Task: estimate the r²SCAN result for the 189Os Mössbauer resonance in Y5Os4Si14 (yttrium osmium silicide) (P21/c).
Answer: average isomer shift relative to a ¹⁸⁹Ir source -0.13 mm/s